| formula | space group | system | method | remark | substitution energy [eV] |
|---|---|---|---|---|---|
| selenium(IV) oxide | Pmc21, #26 | Bi atom occupying a Se lattice site (site 2 of 2), 1 out of 8 | r2SCAN+D3(BJ) | doubtful: it includes the strain energy of another functional's geometry | -0.20 |